Simulation summary

r2SCAN+rVV10 predicts that HgPb4Br8 (space group C2/m) has a Bader volume averaged over Pb sites of 25.7 Å3, a Bader volume averaged over Hg sites of 44.6 Å3 and a Bader volume averaged over Br sites of 37.7 Å3.

r2SCAN+rVV10 gives Ag2ZnGeTe4 (space group I-42m) a shear modulus of 15.3 GPa, a Young's modulus (Y) of 41.6 GPa, a Poisson ratio of 0.36, a calculated density of 5.97 g/cm3, a bulk modulus B of 48.4 GPa and an A^U of 0.78.

r²SCAN gives In3Ni2Sr (space group Cmcm) an unscreened free-electron (Drude) plasma energy of 3.70 eV, a smallest principal value of unscreened ħω_p of 3.14 eV, a lowest plasmon energy ħω_pl of 11.85 eV, an absorptance averaged over the solar spectrum in the opaque limit of 44 %, a T_vis of a 10 nm film of 29 % and a width of the photon-energy range with hyperbolic dispersion of 0.00 eV.

r²SCAN predicts that Au2YLaGe2 (space group P3m1) has a La 5d PDOS per atom integrated over occupied states of 2.1, a barycentre of the filled part of the La 5d band referenced to the Fermi energy of -3.07 eV, a La 4f PDOS per atom integrated over occupied states of 0.2, a barycentre of the filled part of the La 4f band referenced to the Fermi energy of -2.24 eV, an Y 4d PDOS per atom integrated over occupied states of 2.0 and a barycentre of the filled part of the Y 4d band referenced to the Fermi energy of -3.40 eV.

r²SCAN predicts that the 193Ir Mössbauer spectrum of Co2Ir (space group Cm) has a ⟨δ⟩ relative to Ir metal of 0.84 mm/s.

r²SCAN gives Pd5GeAs (space group P4/mmm) an electric field gradient (EFG) V_zz at germanium nuclei of -0.27 ×10²¹ V/m², an electric field gradient asymmetry η at the germanium nucleus of 0.00, a magnitude of the Ge quadrupole coupling constant of 1.29 MHz, a highest nuclear quadrupole resonance frequency of germanium of 0.216 MHz, an electric field gradient (EFG) V_zz at arsenic nuclei of 0.16 ×10²¹ V/m² and an electric field gradient asymmetry η at the arsenic nucleus of 0.00.

r2SCAN+U predicts that HfMn2F8 (space group C2/m) has a m_h* along b of 38 m_0 and a hole effective mass at 7° from [10−1] of 41 m_0.

r²SCAN predicts that NiCaSi (space group P213) has a Ni–Si nearest-neighbor distance of 2.20 angstrom and a Ca–Ni nearest-neighbor distance of 2.93 angstrom.